Simulation summary

the reaction Ni(CH2CHCH2)* → Ni(CH2CHCH)* + H* on Al/Ni-terminated NiAl(110) precovered with 6.4 Al(CH3) per nm², 0.94 nm² cell by RPBE//rev-vdW-DF2 (remark: this method puts whole depositions too far uphill; the layer rearranges into a higher form than its reference, and a lower one may exist; an adsorbed state may be short-lived) -> ΔE_rxn (species adsorbed separately) 1.07 eV